With HSE06+rVV10 on r²SCAN+rVV10 geometries, we obtain for single Ru atom on a suspended 1T-PtSe₂ monolayer containing a single Pt vacancy (remark: the same calculation in r2SCAN+rVV10 missed its lab check) an ETS − E_free atom for penetration through the sheet of -2.25 eV and a transition-state energy for passing through the sheet, relative to an adatom on the pristine sheet of 0.29 eV.
Calculations on single Mo atom on freestanding h-BN monolayer with a 21.8° tilt grain boundary of pentagon-heptagon (5-7) pairs containing N-N bonds with HSE06+rVV10 on r²SCAN+rVV10 geometries (remark: the same calculation in r2SCAN+rVV10 missed its lab check; the highest hop lies on one face, not in the crossing) yield an ETS − E_free atom for penetration through the sheet of 0.86 eV and a transition-state energy for passing through the sheet, relative to an adatom on the pristine sheet of 1.09 eV.
Calculations on individual Hf atom on a free-standing 1H-MoS₂ monolayer in which O occupies one S site of the upper S plane with rev-vdW-DF2 on r²SCAN+rVV10 geometries (remark: the same calculation in r2SCAN+rVV10 missed its lab check) yield an ETS − E_free atom for penetration through the sheet of -1.39 eV and a transition-state energy for passing through the sheet, relative to an adatom on the pristine sheet of 1.22 eV.
Calculations on single Mg atom on freestanding 1T-SnS₂ monolayer with one S vacancy in the top S layer with r²SCAN+rVV10 (remark: this method missed its lab check) yield an ETS − E_free atom for penetration through the sheet of -1.71 eV, a formation energy of the pass-through transition state, referenced to bulk Mg of 0.10 eV and a transition-state energy for passing through the sheet, relative to an adatom on the pristine sheet of 0.64 eV.
Calculations on a single Br atom on freestanding 1L h-BN with one V_B defect with RPBE-D3(0) on r²SCAN+rVV10 geometries (remark: r2SCAN+rVV10 missed the one such barrier measured; partly strain, at r2SCAN+rVV10's lattice constant) yield a TS energy for crossing the sheet (free-atom reference) of 0.26 eV, an energy relative to ½ Br2 (at the transition state for passing through) of 1.38 eV and an energy relative to an adatom on the pristine sheet (at the transition state for passing through) of 0.74 eV.
Calculations on single Mo atom on freestanding 1H-phase MoTe₂ monolayer with two Te vacancies on opposite faces at nearest sites with RPBE on r²SCAN+rVV10 geometries (remark: the same calculation in r2SCAN+rVV10 missed its lab check; the top is a crossing of two electronic states) yield an ETS − E_free atom for penetration through the sheet of -3.22 eV and a transition-state energy for passing through the sheet, relative to an adatom on the pristine sheet of -2.64 eV.
With RPBE on r²SCAN+rVV10 geometries, we obtain for single Cu atom on a suspended 1T-PtSe₂ monolayer containing a single Pt vacancy (remark: the same calculation in r2SCAN+rVV10 missed its lab check; may not be converged) an ETS − E_free atom for penetration through the sheet of -1.43 eV and a transition-state energy for passing through the sheet, relative to an adatom on the pristine sheet of -0.24 eV.
With rev-vdW-DF2 on r²SCAN+rVV10 geometries, we obtain for an isolated Fe atom on suspended single-layer h-BN containing a hexavacancy whose 6 edge atoms are each passivated by one H (remark: the same calculation in r2SCAN+rVV10 missed its lab check; a lower path may be missing) an ETS − E_free atom for penetration through the sheet of -0.14 eV and a transition-state energy for passing through the sheet, relative to an adatom on the pristine sheet of 0.15 eV.
With rev-vdW-DF2 on r²SCAN+rVV10 geometries, we obtain for single Ir atom on free-standing monolayer 1H-WS₂ with a single W vacancy (remark: the same calculation in r2SCAN+rVV10 missed its lab check; a lower path may be missing) an ETS − E_free atom for penetration through the sheet of -9.83 eV and a transition-state energy for passing through the sheet, relative to an adatom on the pristine sheet of -6.74 eV.
Calculations on one Bi atom on free-standing monolayer 1H-MoSe2 with one Se vacancy in the upper face with HSE06+rVV10 on r²SCAN+rVV10 geometries (remark: the same calculation in r2SCAN+rVV10 missed its lab check; the saddle is unconfirmed) yield an ETS − E_free atom for penetration through the sheet of 3.07 eV and a transition-state energy for passing through the sheet, relative to an adatom on the pristine sheet of 3.46 eV.
With rev-vdW-DF2 on r²SCAN+rVV10 geometries, we obtain for one Li atom on free-standing pristine monolayer 1H-MoS₂, at 2% biaxial tension (remark: the same calculation in r2SCAN+rVV10 missed its lab check; the saddle is unconfirmed) an ETS − E_free atom for penetration through the sheet of 1.98 eV.
With r²SCAN+rVV10, we obtain for one Pt atom on free-standing pristine monolayer 1H-MoSe2 (remark: this method missed its lab check; the top is a crossing of two electronic states) an ETS − E_free atom for penetration through the sheet of -0.72 eV and a formation energy of the pass-through transition state, referenced to bulk Pt of 5.39 eV.